Calculated properties

compound	space group	theory	result
SrNdCuS3	Pnma	r²SCAN	Nd 5d electron count per atom (filled states) 1.9; Cu 3d electron count per atom (filled states) 9.7; barycentre of the filled part of the Cu 3d band referenced to the valence band edge Ev -1.72 eV; S 3p electron count per atom (filled states) 5.0; barycentre of the filled part of the S 3p band referenced to the valence band edge Ev -2.73 eV
rhombohedral ZnCdLi2F6	R3	r²SCAN	Cd 4d electron count per atom (filled states) 9.9; barycentre of the filled part of the Cd 4d band referenced to the valence band edge Ev -5.09 eV; Zn 3d electron count per atom (filled states) 10; barycentre of the filled part of the Zn 3d band referenced to the valence band edge Ev -2.59 eV; F 2p electron count per atom (filled states) 5.8; barycentre of the filled part of the F 2p band referenced to the valence band edge Ev -2.13 eV
monoclinic RbS2AtO8	C2/m	r²SCAN	O 2p electron count per atom (filled states) 4.8; barycentre of the filled part of the O 2p band referenced to the valence band edge Ev -3.12 eV
tetragonal Zn2AuSrGe	I4mm	r²SCAN	Au 5d electron count per atom (filled states) 9.8; centroid of the occupied Au 5d PDOS (EF = 0) -4.91 eV; Zn 3d electron count per atom (filled states) 10; centroid of the occupied Zn 3d PDOS (EF = 0) -7.46 eV; Ge 4s electron count per atom (filled states) 1.7; centroid of the occupied Ge 4s PDOS (EF = 0) -8.59 eV
monoclinic Bi2Ba4As	C2/m	r2SCAN+rVV10	Ba 5p electron count per atom (filled states) 6.0; barycentre of the filled part of the Ba 5p band referenced to the valence band edge Ev -14.08 eV; Bi 6s electron count per atom (filled states) 1.9; barycentre of the filled part of the Bi 6s band referenced to the valence band edge Ev -10.15 eV; Bi 6p electron count per atom (filled states) 4.7; barycentre of the filled part of the Bi 6p band referenced to the valence band edge Ev -1.64 eV
Y2AuAl6Ge4	R-3m	r²SCAN	Y 4d electron count per atom (filled states) 2.1; centroid of the occupied Y 4d PDOS (EF = 0) -3.11 eV; Au 5d electron count per atom (filled states) 9.5; centroid of the occupied Au 5d PDOS (EF = 0) -7.01 eV; Al 3p electron count per atom (filled states) 2.0; centroid of the occupied Al 3p PDOS (EF = 0) -4.85 eV
rhombohedral InCu2Ba	R-3m	r²SCAN	Ba 5p electron count per atom (filled states) 6.0; centroid of the occupied Ba 5p PDOS (EF = 0) -14.09 eV; Cu 3d electron count per atom (filled states) 9.8; centroid of the occupied Cu 3d PDOS (EF = 0) -2.98 eV; In 5s electron count per atom (filled states) 1.4; centroid of the occupied In 5s PDOS (EF = 0) -5.94 eV
orthorhombic Zn2RhBa	Cmcm	r²SCAN	Ba 5p electron count per atom (filled states) 6.0; centroid of the occupied Ba 5p PDOS (EF = 0) -13.91 eV; Rh 4d electron count per atom (filled states) 9.0; centroid of the occupied Rh 4d PDOS (EF = 0) -2.07 eV; Zn 3d electron count per atom (filled states) 10; centroid of the occupied Zn 3d PDOS (EF = 0) -7.27 eV
Sr3In8Ga3	Immm	r²SCAN	In 5s electron count per atom (filled states) 1.2; centroid of the occupied In 5s PDOS (EF = 0) -5.57 eV; In 5p electron count per atom (filled states) 2.2; centroid of the occupied In 5p PDOS (EF = 0) -2.90 eV; Ga 4s electron count per atom (filled states) 1.4; centroid of the occupied Ga 4s PDOS (EF = 0) -5.39 eV
monoclinic PtLa6As2Se3	C2/m	r2SCAN+rVV10	As 4s electron count per atom (filled states) 1.5; centroid of the occupied As 4s PDOS (EF = 0) -10.48 eV; As 4p electron count per atom (filled states) 3.7; centroid of the occupied As 4p PDOS (EF = 0) -2.47 eV; Se 4p electron count per atom (filled states) 4.5; centroid of the occupied Se 4p PDOS (EF = 0) -4.08 eV
orthorhombic AgScSi	Pnma	r²SCAN	Sc 3d electron count per atom (filled states) 1.9; centroid of the occupied Sc 3d PDOS (EF = 0) -2.21 eV; Ag 4d electron count per atom (filled states) 9.7; centroid of the occupied Ag 4d PDOS (EF = 0) -5.87 eV; Si 3p electron count per atom (filled states) 3.5; centroid of the occupied Si 3p PDOS (EF = 0) -2.95 eV
orthorhombic ordered Cs0.75Na0.25Ge	Cmcm	r²SCAN	Cs 5p electron count per atom (filled states) 5.9; barycentre of the filled part of the Cs 5p band referenced to the valence band edge Ev -9.75 eV; Ge 4s electron count per atom (filled states) 1.6; barycentre of the filled part of the Ge 4s band referenced to the valence band edge Ev -6.84 eV; Ge 4p electron count per atom (filled states) 3.0; barycentre of the filled part of the Ge 4p band referenced to the valence band edge Ev -1.44 eV
Ag3TeS3	P21/m	r²SCAN	S 3p electron count per atom (filled states) 4.7; centroid of the occupied S 3p PDOS (EF = 0) -3.67 eV
trigonal HgBiRbF6	P312	r²SCAN	Rb 4p electron count per atom (filled states) 6.0; barycentre of the filled part of the Rb 4p band referenced to the valence band edge Ev -7.82 eV; Bi 6s electron count per atom (filled states) 1.9; barycentre of the filled part of the Bi 6s band referenced to the valence band edge Ev -7.06 eV; Bi 6p electron count per atom (filled states) 0.9; barycentre of the filled part of the Bi 6p band referenced to the valence band edge Ev -3.74 eV
tetragonal ordered GaSb0.5P0.5	P-4m2	r2SCAN+rVV10	Ga 4s electron count per atom (filled states) 1.1; barycentre of the filled part of the Ga 4s band referenced to the valence band edge Ev -7.34 eV; Ga 4p electron count per atom (filled states) 2.0; Sb 5s electron count per atom (filled states) 1.4; barycentre of the filled part of the Sb 5s band referenced to the valence band edge Ev -9.62 eV; Sb 5p electron count per atom (filled states) 3.4
FeOsO4	I41md	r2SCAN+U	Fe 3d electron count per atom (filled states) 5.6; barycentre of the filled part of the Fe 3d band referenced to the valence band edge Ev -6.92 eV; Os 5d electron count per atom (filled states) 5.3; barycentre of the filled part of the Os 5d band referenced to the valence band edge Ev -4.87 eV; O 2p electron count per atom (filled states) 5.0; barycentre of the filled part of the O 2p band referenced to the valence band edge Ev -4.72 eV
KPuO(AsO4)	C2/c	r2SCAN+U	K 3p electron count per atom (filled states) 6.0; barycentre of the filled part of the K 3p band referenced to the valence band edge Ev -12.27 eV; Pu 6d electron count per atom (filled states) 1.3; barycentre of the filled part of the Pu 6d band referenced to the valence band edge Ev -3.87 eV; Pu 5f electron count per atom (filled states) 4.8; barycentre of the filled part of the Pu 5f band referenced to the valence band edge Ev -1.35 eV
cubic PdSbF6	Fm-3m	r²SCAN	F 2p electron count per atom (filled states) 5.6; centroid of the occupied F 2p PDOS (EF = 0) -6.21 eV
orthorhombic VTi2O6	Pnnm	r2SCAN+U	Ti 3d electron count per atom (filled states) 1.9; barycentre of the filled part of the Ti 3d band referenced to the valence band edge Ev -4.49 eV; V 3d electron count per atom (filled states) 2.9; barycentre of the filled part of the V 3d band referenced to the valence band edge Ev -3.69 eV; O 2p electron count per atom (filled states) 4.9; barycentre of the filled part of the O 2p band referenced to the valence band edge Ev -3.74 eV
triclinic C32H28Cu2N4O12	P-1	r2SCAN+rVV10	N 2p electron count per atom (filled states) 3.4; barycentre of the filled part of the N 2p band referenced to the valence band edge Ev -5.17 eV; H 1s electron count per atom (filled states) 0.6; barycentre of the filled part of the H 1s band referenced to the valence band edge Ev -6.10 eV; Cu 3d electron count per atom (filled states) 9.3; barycentre of the filled part of the Cu 3d band referenced to the valence band edge Ev -1.89 eV
tetragonal Sn3Mg4Sr2Ge	P-4m2	r²SCAN	Sn 5s electron count per atom (filled states) 1.7; centroid of the occupied Sn 5s PDOS (EF = 0) -7.31 eV; Sn 5p electron count per atom (filled states) 4.2; centroid of the occupied Sn 5p PDOS (EF = 0) -1.99 eV; Ge 4s electron count per atom (filled states) 1.8; centroid of the occupied Ge 4s PDOS (EF = 0) -8.09 eV
orthorhombic Bi2GaLa5	Pbam	r2SCAN+rVV10	Ga 4p electron count per atom (filled states) 2.2; centroid of the occupied Ga 4p PDOS (EF = 0) -1.09 eV; Bi 6s electron count per atom (filled states) 1.6; centroid of the occupied Bi 6s PDOS (EF = 0) -10.94 eV; Bi 6p electron count per atom (filled states) 3.6; centroid of the occupied Bi 6p PDOS (EF = 0) -2.55 eV
CsTlWS4	P21/m	r2SCAN+rVV10	S 3p electron count per atom (filled states) 4.6; barycentre of the filled part of the S 3p band referenced to the valence band edge Ev -1.85 eV
monoclinic IrRb2Te3O12	C2/m	r²SCAN	Rb 4p electron count per atom (filled states) 6.0; barycentre of the filled part of the Rb 4p band referenced to the valence band edge Ev -10.08 eV; Ir 5d electron count per atom (filled states) 6.5; barycentre of the filled part of the Ir 5d band referenced to the valence band edge Ev -3.62 eV; Te 5s electron count per atom (filled states) 0.7; barycentre of the filled part of the Te 5s band referenced to the valence band edge Ev -11.45 eV
orthorhombic Tl2SeS2	Cmc2_1	r2SCAN+rVV10	Tl 6s electron count per atom (filled states) 1.9; barycentre of the filled part of the Tl 6s band referenced to the valence band edge Ev -4.65 eV; Tl 6p electron count per atom (filled states) 0.9; Se 4p electron count per atom (filled states) 3.9; S 3p electron count per atom (filled states) 4.5; barycentre of the filled part of the S 3p band referenced to the valence band edge Ev -2.76 eV
rhombohedral In2MnBaI6	R3	r2SCAN+U+rVV10	In 5p electron count per atom (filled states) 1.0; I 5p electron count per atom (filled states) 5.5; barycentre of the filled part of the I 5p band referenced to the valence band edge Ev -1.97 eV
KSnS4	P21/c	r2SCAN+rVV10	K 3p electron count per atom (filled states) 6.0; barycentre of the filled part of the K 3p band referenced to the valence band edge Ev -13.41 eV; Sn 5s electron count per atom (filled states) 1.2; barycentre of the filled part of the Sn 5s band referenced to the valence band edge Ev -8.11 eV; Sn 5p electron count per atom (filled states) 2.0; S 3p electron count per atom (filled states) 4.5
tetragonal Ga5ScCa4	P4/mmm	r²SCAN	Sc 3d electron count per atom (filled states) 1.8; centroid of the occupied Sc 3d PDOS (EF = 0) -1.88 eV; Ga 4s electron count per atom (filled states) 1.5; centroid of the occupied Ga 4s PDOS (EF = 0) -6.00 eV; Ga 4p electron count per atom (filled states) 2.7; centroid of the occupied Ga 4p PDOS (EF = 0) -1.72 eV
monoclinic C15H9NO3	P2_1	r2SCAN+rVV10	N 2p electron count per atom (filled states) 1.9; barycentre of the filled part of the N 2p band referenced to the valence band edge Ev -7.86 eV
YRhGa	Pnma	r²SCAN	Y 4d electron count per atom (filled states) 2.0; centroid of the occupied Y 4d PDOS (EF = 0) -2.36 eV; Rh 4d electron count per atom (filled states) 8.4; centroid of the occupied Rh 4d PDOS (EF = 0) -2.48 eV; Ga 4s electron count per atom (filled states) 1.2; centroid of the occupied Ga 4s PDOS (EF = 0) -6.84 eV
Zr3Ti4As4	Immm	r²SCAN	As 4p electron count per atom (filled states) 3.8; centroid of the occupied As 4p PDOS (EF = 0) -4.09 eV
cubic Bi4Au3Y3	I-43d	r2SCAN+rVV10	Bi 6p electron count per atom (filled states) 3.7; barycentre of the filled part of the Bi 6p band referenced to the valence band edge Ev -2.65 eV